Computed values

r2SCAN+rVV10 predicts that a neutral missing Mn atom in TiV₂Mn (Immm, #71) (36-site supercell) has a DOS within ~0.4 eV of EF of 1.010 states/eV per atom.

DFT-PBEsol predicts that Cs₃La₃Te₅S (Cm, #8) has a formation enthalpy of -1.5 eV/atom.

DFT-r2SCAN predicts that the (010) surface of AuAl (Pnma) (5.3 Å film) has a DOS within ~0.2 eV of EF of 0.280 states/eV per atom.

DFT-HSE06 predicts that La₄Y₂PSb₅ (P1̄, #2) (remark: doubtful: it includes the strain energy of another functional's geometry) has an energy of mixing ΔE_mix (reference states: La₆PSb₅ and Y₆PSb₅, both in space group C2/m) of 13.55 meV atom⁻¹.

optB86b-vdW predicts that the (1 1 0) surface plane of Zr₂NbIn (P4/mmm, #123) (t_film = 12.4 Å) has a DOS within ~0.2 eV of EF of 1.210 states/eV per atom.

DFT-r2SCAN predicts that a neutral missing Hf atom in Hf₂ZrPd₉ (P4/mmm, #123) (24-site supercell) has an avg. 1NN radial relaxation around the defect (+ outward, − inward) of -0.015 angstrom and a maximum atomic displacement in the host lattice of 0.149 angstrom.

DFT-r2SCAN gives a neutral missing Nb atom (site 1 of 3) in TaNb₃P₄ (Cm, #8) (24-site supercell) an avg. 1NN radial relaxation around the defect (+ outward, − inward) of -0.013 angstrom and a maximum atomic displacement in the host lattice of 0.070 angstrom.

DFT-HSE06 predicts that OsSbTe (P21/c) has a theoretical maximum gap around the Fermi energy of 1.463 eV and a theoretical energy separation between the highest filled and lowest empty states of 1.463 eV.

optB88-vdW predicts that a neutral Fe interstitial in FeCl4 (Cmmm) (30-atom cell) (remark: doubtful: the moment doesn't fit the electron count, so bands are partly filled on this k-mesh) has a total magnetic moment per cell of 4.756 Bohr magnetons and a max. atomic spin moment ms of 3.768 Bohr magnetons.

SOGGA11 gives an Al-for-B substitution in W₂NiB₂ (Immm, #71) (1-in-14 replacement) (remark: doubtful: it includes the strain energy of another functional's geometry) a substitutional energy of 2.0 eV.

TPSS predicts that an Al-for-Ga substitution (8-fold site) in Ca₂Au₄AgGa₃ (P4̄m2, #115) (doped with 16.7% aluminum) has a DOS within ~0.4 eV of EF of 0.425 states/eV per atom.

DFT-PBEsol predicts that a slab model of the (110) surface of CaHg (≈10 Å thick, Hg → Cd substitution at the outermost Hg sites) has an average nearest-neighbor distance ⟨dNN⟩ of 3.174 angstrom, a vertical distance between the top and bottom atoms of 8.134 angstrom and a nearest-neighbour distance from a substitution site to the rest of the slab of 3.201 angstrom.